r2SCAN gives a (10-10) slab of Al2Ni3Mn [#164] (top layer NiAl, then MnNi) a surface energy of 2.26 J/m².
r2SCAN gives a (110) slab of CrMgO4 [#12] (top layer half a layer of O, then half a layer of O and Cr) a surface energy of 0.42 J/m².
r2SCAN predicts that a (010) slab of Ti2SrO5 [#63] (top layer 2 O, then Sr) has a surface energy of 0.68 J/m².
r2SCAN gives a (10-10) slab of Al5C3N [#194] (top layer Al3C2, then Al4C2N2) a surface energy of 1.82 J/m².
r2SCAN+rVV10 gives a (10-10) slab of Sr3Se2S [#164] (top layer Sr (out of SrSe), then Se (out of SrSe) and SrS) a surface energy of 1.10 J/m².
r2SCAN gives a (121) slab of orthorhombic InYO3 (top layer O, then 2 O) a surface energy of 1.25 J/m².
r2SCAN predicts that a (100) slab of PtTm2 [#62] (top layer Tm, then Tm and Pt) has a surface energy of 1.37 J/m².
r2SCAN predicts that a (110) slab of L12 Ir3Sc [#221] (top layer half a layer of Ir, then ScIr) has a surface energy of 2.48 J/m².
r2SCAN predicts that a (001) slab of U2Rb2O7 [#14] (top layer half a layer of O, then O and O) has a surface energy of 0.62 J/m².
r2SCAN predicts that a (100) slab of In5Bi3S12 [#12] (top layer S, then S and In) has a surface energy of 0.28 J/m².
r2SCAN gives the (010) surface of BaSi2O4(OH)2·2H2O [P21/c] (ending in H (out of O2H) over H, OH, O, H, SiOH, 2 O (out of O2H) and BaO) a surface energy of 0.32 J/m².
r2SCAN predicts that a (010) slab of Au2P3 [#12] (top layer half a layer of P, then Au) has a surface energy of 0.89 J/m².
r2SCAN predicts that a (001) slab of Mo3W [#12] (top layer Mo, then Mo, Mo, W, Mo, W, Mo, Mo, Mo, Mo and W) has a surface energy of 3.43 J/m².
r2SCAN+rVV10 gives a (001) slab of chalcopyrite-type SnZnSb2 (top layer half a layer of Sb, then ZnSn) a surface energy of 0.71 J/m².
r2SCAN gives a (100) slab of Ga4Ca [#12] (top layer Ga, then CaGa2) a surface energy of 0.60 J/m².
r2SCAN predicts that a (11-20) slab of InHf6N [#148] (top layer Hf, then Hf and Hf) has a surface energy of 2.10 J/m².
r2SCAN gives a (100) slab of InPd5Se [#123] (top layer half a layer of Pd2In, then Pd3Se) a surface energy of 1.13 J/m².
r2SCAN+rVV10 predicts that a (101) slab of MnSrBaSe3 [#62] (top layer Sr, then 2 Se and BaSe) has a surface energy of 0.66 J/m².
r2SCAN predicts that the (110) surface of CaCo2Ga3 [Cmcm] (ending in Ga over Ca) has a surface energy of 1.35 J/m².
r2SCAN predicts that a (10-1) slab of CuBS2 [#4] (top layer Cu, then S) has a surface energy of 0.45 J/m².
r2SCAN predicts that a (100) slab of WSr2O5 [#15] (top layer Sr, then 2 O) has a surface energy of 0.82 J/m².
r2SCAN predicts that a (110) slab of Zn4B6O12Te [#217] (top layer half a layer of B, then 2 O) has a surface energy of 1.31 J/m².
r2SCAN predicts that a (110) slab of Ti7HfN8 [#225] (top layer half a layer of Ti4N4, then HfTi3N4) has a surface energy of 2.95 J/m².
r2SCAN gives a (103) slab of Bi2O2S [#139] (top layer O, then Bi) a surface energy of 0.46 J/m².
r2SCAN predicts that a (100) slab of Zn4RhSc [#216] (top layer half a layer of Rh, then 2 Zn) has a surface energy of 1.74 J/m².
r2SCAN predicts that a (0001) slab of Fe5NiO8 [#166] (top layer half a layer of Ni, then Fe) has a surface energy of 1.49 J/m².
r2SCAN predicts that a (10-11) slab of IrLaBa3O6 [#167] (top layer half a layer of Ir, then O) has a surface energy of 1.06 J/m².
r2SCAN gives a (001) slab of Zr4GeN2 [#63] (top layer half a layer of ZrGe, then Zr) a surface energy of 2.03 J/m².
r2SCAN+U predicts that a (10-14) slab of MoCrF6 [#148] (top layer F, then F and CrMoF2) has a surface energy of 1.29 J/m².
r2SCAN+rVV10 gives the (010) surface of Ba3SiS5 [Pnma] (ending in Ba over S) a surface energy of 0.59 J/m².
r2SCAN predicts that a (110) slab of Cu3Tb3Sb4 [#220] (top layer half a layer of Sb, then TbCu) has a surface energy of 1.14 J/m².
r2SCAN predicts that a (110) slab of AuPt2Sc3 [#123] (top layer AuPt2Sc3, then AuPt2Sc3) has a surface energy of 1.23 J/m².